Simulation summary

| compound | space group | theory | remark | result |
|---|---|---|---|---|
| InGa₄AlNP₅ | No. 8 | PBEsol | - | Voigt–Reuss–Hill shear modulus 50.38 GPa; isotropic Young's modulus in the Voigt–Reuss–Hill (VRH) scheme 127.3 GPa; highest Gamma-point phonon wavenumber of the calculated cell 549.0 cm^-1; ΔE_mix vs. Cm In₅AlNP₅ and Cm Ga₅AlNP₅ -37.70 meV per atom; VRH Poisson's ratio 0.264; Vickers hardness (empirical model) 7.607 GPa |
| Ti₂VGeSi₅ | No. 5 | PET-MAD-S 1.6 (machine-learned potential) | - | Voigt–Reuss–Hill shear modulus 118.4 GPa; isotropic Young's modulus in the Voigt–Reuss–Hill (VRH) scheme 277.4 GPa; VRH Poisson's ratio 0.171; longitudinal sound velocity vl (polycrystalline) 7.841 km s⁻¹; S-wave velocity of the polycrystalline material 4.939 km s⁻¹; Debye temperature (elastic) 676.9 K |
| InAl₂Se₃ | No. 12 | PET-OMat-S+D3(BJ) (machine-learned potential) | - | Voigt–Reuss–Hill shear modulus 13.70 GPa; isotropic Young's modulus in the Voigt–Reuss–Hill (VRH) scheme 34.39 GPa; VRH Poisson's ratio 0.255 |
| Rb₂AsPS₄ | No. 1 | MACE-MPA-0 (machine-learned potential) | - | Voigt–Reuss–Hill shear modulus 4.03 GPa; isotropic Young's modulus in the Voigt–Reuss–Hill (VRH) scheme 10.92 GPa; highest Gamma-point phonon wavenumber of the calculated cell 495.5 cm^-1; VRH Poisson's ratio 0.353; longitudinal sound velocity vl (polycrystalline) 2.624 km s⁻¹; S-wave velocity of the polycrystalline material 1.250 km s⁻¹ |
| Li₂ThGeSe₂S₂ | No. 10 | PET-MAD-S 1.6 (machine-learned potential) | - | Voigt–Reuss–Hill shear modulus 27.28 GPa; isotropic Young's modulus in the Voigt–Reuss–Hill (VRH) scheme 67.32 GPa; highest Gamma-point phonon wavenumber of the calculated cell 322.1 cm^-1; VRH Poisson's ratio 0.234; longitudinal sound velocity vl (polycrystalline) 3.944 km s⁻¹; S-wave velocity of the polycrystalline material 2.325 km s⁻¹ |
| Sc₄Al₃N₇ | No. 160 | PBEsol | - | Voigt–Reuss–Hill shear modulus 162.5 GPa; isotropic Young's modulus in the Voigt–Reuss–Hill (VRH) scheme 394.2 GPa; C11 460.7 GPa; C12 127.0 GPa; C13 93.89 GPa |
| MgAg₂Se₄ | No. 88 | HSE06 | - | Voigt–Reuss–Hill shear modulus 14.80 GPa; isotropic Young's modulus in the Voigt–Reuss–Hill (VRH) scheme 40.40 GPa; C11 69.22 GPa; C12 23.68 GPa; C13 54.50 GPa; C33 93.16 GPa |
| Mg₄VO₅ | No. 87 | PET-OMat-S (machine-learned potential) | not the ground state | Voigt–Reuss–Hill shear modulus 109.5 GPa; isotropic Young's modulus in the Voigt–Reuss–Hill (VRH) scheme 261.5 GPa; C11 284.6 GPa; C12 72.33 GPa; C13 72.19 GPa; C33 279.7 GPa |
| BaScAl | I4/mmm | PET-OMAD-S (machine-learned potential) | - | Voigt–Reuss–Hill shear modulus 16.19 GPa; isotropic Young's modulus in the Voigt–Reuss–Hill (VRH) scheme 41.28 GPa; C11 65.72 GPa; C12 7.75 GPa; C13 19.99 GPa; C33 48.36 GPa |
| SnSiO₄ | No. 30 | PBEsol | - | Voigt–Reuss–Hill shear modulus 86.67 GPa; isotropic Young's modulus in the Voigt–Reuss–Hill (VRH) scheme 229.2 GPa; VRH Poisson's ratio 0.322; longitudinal sound velocity vl (polycrystalline) 7.441 km s⁻¹; S-wave velocity of the polycrystalline material 3.812 km s⁻¹ |
| RbAsS₂ | No. 9 | PBEsol | - | Voigt–Reuss–Hill shear modulus 3.99 GPa; isotropic Young's modulus in the Voigt–Reuss–Hill (VRH) scheme 10.73 GPa; VRH Poisson's ratio 0.345; longitudinal sound velocity vl (polycrystalline) 2.385 km s⁻¹; S-wave velocity of the polycrystalline material 1.159 km s⁻¹ |
| LaAuZnGa₂ | No. 119 | PET-OMat-S (machine-learned potential) | - | Voigt–Reuss–Hill shear modulus 33.56 GPa; isotropic Young's modulus in the Voigt–Reuss–Hill (VRH) scheme 87.97 GPa; C11 122.6 GPa; C12 37.05 GPa; C13 67.43 GPa; C33 112.0 GPa |